Simulation summary

* ordered In0.125Al0.875N (Cm), interstitial Cr, alloy with an ordered atomic arrangement: r²SCAN (remark: this charge state isn't settled) Bader charge of the Cr atom in charge state +2 1.01 e, Bader charge of the Cr atom in charge state +1 0.51 e
* alpha-GeSe, interstitial Cr: r2SCAN+rVV10 Bader charge of the Cr atom in charge state +2 0.97 e, Bader charge of the Cr atom in charge state +1 0.87 e, Bader charge of the Cr atom in charge state 0 0.88 e